DFT results

ordered Hf0.5Zr0.5O2 (space group #7), defect pair of an interstitial hydrogen atom and hafnium-site aluminum (H_i–Al_Hf), polar orthorhombic phase, Hf and Zr in alternate (001) planes, charge -2, atom: Zr with 1 H at 1.97 Å and 7 O at 2.04 to 2.39 Å, 2.0 Å from the defect | DFT (r2SCAN) | ground-state Bader charge of Zr 2.58 e | Bader charge difference Δq of Zr (defective minus pristine crystal) -0.09 e
monoclinic zirconium dioxide (space group #14), defect pair of an oxygen vacancy defect and zirconium-site aluminum (Vac_O–Al_Zr), charge +1, on the O site with 3 Zr at 2.05 to 2.16 Å, atom: Zr with 6 O at 2.04 to 2.22 Å, 2.3 Å from the defect | DFT (r2SCAN) | ground-state Bader charge of Zr 2.60 e | Bader charge difference Δq of Zr (defective minus pristine crystal) -0.06 e